Simulation summary

When the gas-phase reaction BF3 + H2O → BF2(OH) + HF is calculated with PBE0-D3(BJ), the heat of reaction at 298 K (ΔH, negative if exothermic) is 7.7 kJ/mol and the ΔS(298 K, 1 bar) for the reaction is 3 J/(mol K).
When the gas-phase reaction Al(CH2CHCH2)(N(CH3)2)2 → AlH(CH2CHCH2)(N(CH3)2) + CH3NCH2 is calculated with r²SCAN+rVV10//PBE0-D3(BJ) (remark: not checked against measurements), the ΔH<sub>rxn</sub> at 298 K is 169.8 kJ/mol.
When the gas-phase reaction AsEt3 → AsHEt2 + C2H4 is calculated with PBE0-D3(BJ) (remark: not checked against measurements), the heat of reaction at 298 K (ΔH, negative if exothermic) is 122.5 kJ/mol and the ΔS(298 K, 1 bar) for the reaction is 162 J/(mol K).
We ran rev-vdW-DF2//PBE0-D3(BJ) on the gas-phase reaction Nb((CH3)3CN)(N(CH3)2)3 → NbH((CH3)3CN)(N(CH3)2)2 + CH3NCH2 (remark: not checked against measurements) and found that its ΔH<sub>rxn</sub> at 298 K is 172.3 kJ/mol.
We ran ωB97M(2)//PBE0-D3(BJ) on the gas-phase reaction Ga(OEt)3 + H2O → Ga(OH)(OEt)2 + EtOH (remark: not checked against measurements) and found that its heat of reaction at 298 K (ΔH, negative if exothermic) is 1.4 kJ/mol.
When the gas-phase reaction SnMe3(OMe) → SnHMe3 + HCHO is calculated with r²SCAN-D4//PBE0-D3(BJ) (remark: not checked against measurements), the heat of reaction at 298 K (ΔH, negative if exothermic) is 124.9 kJ/mol.
When the gas-phase reaction CH3CH(CH3)NCCHNC(CH3)CH3 → CH3C(CH3)NCHCN + CH3CHCH3 is calculated with CCSD(T)//PBE0-D3(BJ) (remark: not checked against measurements), the ΔH<sub>rxn</sub> at 298 K is 186.1 kJ/mol.
When the reaction of YCl<sub>3</sub> with SiH<sub>4</sub> to form Y(SiH<sub>3</sub>)Cl<sub>2</sub> and HCl in the gas phase is calculated with CCSD(T)//ωB97X-D3(BJ) (remark: not checked against measurements), the heat of reaction ΔH at 298 K is 228.2 kJ/mol.
When the gas-phase reaction SiMe4 + H2O → SiMe3(OH) + CH4 is calculated with PBE0-D3(BJ), the heat of reaction at 298 K (ΔH, negative if exothermic) is -95.3 kJ/mol and the ΔS(298 K, 1 bar) for the reaction is 11 J/(mol K).
We ran RPBE//PBE0-D3(BJ) on the gas-phase reaction HBr → Br + H (remark: not checked against measurements) and found that its ΔH<sub>rxn</sub> at 298 K is 346.8 kJ/mol.
When the gas-phase abstraction CoCl2 + H → CoCl + HCl is calculated with CCSD(T)//ωB97X-D3(BJ) (remark: the same calculation in ωB97M-V missed its lab check on transition metals' reaction enthalpies; a large T1 diagnostic), the heat of reaction ΔH at 298 K is -13.6 kJ/mol.
When the gas-phase reaction GeH3(NiPr2) → GeH2 + HNiPr2 is calculated with ωB97M-V//PBE0-D3(BJ) (remark: not checked against measurements), the heat of reaction at 298 K (ΔH, negative if exothermic) is 129.4 kJ/mol, the ΔG (298 K, 1 bar) is 81 kJ/mol, the ΔG (500 K, 1 bar) is 47 kJ/mol and the ΔG (700 K, 1 bar) is 14 kJ/mol.
When the protonolysis reaction TiCl<sub>4</sub> + CH<sub>3</sub>CH(CH<sub>3</sub>)OH → Ti(CH<sub>3</sub>CH(CH<sub>3</sub>)O)Cl<sub>3</sub> + HCl in the gas phase is calculated with PW6B95-D3(BJ)//ωB97X-D3(BJ) (remark: the same calculation in ωB97M-V missed its lab check on transition metals' reaction enthalpies), the heat of reaction ΔH at 298 K is -24.2 kJ/mol.
When the gas-phase reaction Sc(Me-amd)Cp2 → ScCp2 + Me-amd (Me-amd: N,N'-dimethylacetamidinate) is calculated with rev-vdW-DF2//PBE0-D3(BJ) (remark: not checked against measurements), the ΔH<sub>rxn</sub> at 298 K is 424.3 kJ/mol.
We ran PW6B95-D3(BJ)//ωB97X-D3(BJ) on the gas-phase formation of GeH3Cl and AlHCl2 from GeH4 and AlCl3 via ligand exchange (remark: not checked against measurements) and found that its heat of reaction ΔH at 298 K is 78.0 kJ/mol.
We ran ωB97M(2)//PBE0-D3(BJ) on the gas-phase reaction BiH2(NEtMe) → BiH2(NHMe) + C2H4 (remark: not checked against measurements) and found that its heat of reaction at 298 K (ΔH, negative if exothermic) is 82.8 kJ/mol.
We ran ωB97M(2)//PBE0-D3(BJ) on the gas-phase reaction Pb(NEt2)2 → PbH(NEt2) + EtN=CHMe (remark: not checked against measurements) and found that its heat of reaction at 298 K (ΔH, negative if exothermic) is 85.4 kJ/mol.
When the gas-phase reaction SiH3OCH3 → SiH2OCH3 + H is calculated with r²SCAN+rVV10//PBE0-D3(BJ) (remark: not checked against measurements), the ΔH<sub>rxn</sub> at 298 K is 367.0 kJ/mol.
We ran PBE0-D3(BJ)//ωB97X-D3(BJ) on the gas-phase oxidative addition RhCl(CO) + CH4 → RhH(CH3)Cl(CO) (remark: the same calculation in ωB97M-V missed its lab check on transition metals' reaction enthalpies) and found that its heat of reaction ΔH at 298 K is -51.9 kJ/mol.
We ran PW6B95-D3(BJ)//ωB97X-D3(BJ) on the gas-phase oxidative addition Ir(MeCp) + HI → IrH(MeCp)I (remark: the same calculation in ωB97M-V missed its lab check on transition metals' reaction enthalpies; strong spin-orbit coupling is left out) and found that its heat of reaction ΔH at 298 K is -382.5 kJ/mol.
We ran ωB97M-V//ωB97X-D3(BJ) on the gas-phase oxidative addition Rh(C2H4)Cp + SiH2Cl2 → Rh(SiH2Cl)(C2H4)CpCl (remark: this method missed its lab check on transition metals' reaction enthalpies) and found that its heat of reaction ΔH at 298 K is -125.7 kJ/mol, its reaction Gibbs energy Δ<sub>r</sub>G at 100 °C and 1 bar is -58.6 kJ/mol, its reaction Gibbs energy Δ<sub>r</sub>G at 200 °C and 1 bar is -40.2 kJ/mol, its reaction Gibbs energy Δ<sub>r</sub>G at 300 °C and 1 bar is -21.9 kJ/mol and its reaction Gibbs energy Δ<sub>r</sub>G at 400 °C and 1 bar is -3.7 kJ/mol.
We ran PBE0-D3(BJ)//ωB97X-D3(BJ) on the gas-phase abstraction pathway from TiBr<sub>4</sub> + SiCl<sub>3</sub> to TiBr<sub>3</sub> + SiBrCl<sub>3</sub> (remark: the same calculation in ωB97M-V missed its lab check on transition metals' reaction enthalpies) and found that its heat of reaction ΔH at 298 K is -75.6 kJ/mol.
We ran ωB97M-V//PBE0-D3(BJ) on the gas-phase reaction Ti(NiPr2)4 → TiH(NiPr2)3 + iPrN=CMe2 (remark: not checked against measurements) and found that its heat of reaction at 298 K (ΔH, negative if exothermic) is 112.2 kJ/mol, its ΔG (298 K, 1 bar) is 35 kJ/mol, its ΔG (500 K, 1 bar) is -15 kJ/mol and its ΔG (700 K, 1 bar) is -64 kJ/mol.
When the gas-phase reaction Ni(CH2CHCH2)Cp → Ni + cyclo[CH(CH2CHCH2)CHCHCHCH] is calculated with rev-vdW-DF2//PBE0-D3(BJ) (remark: not checked against measurements; a ground state's spin is unsure), the ΔH<sub>rxn</sub> at 298 K is 422.2 kJ/mol.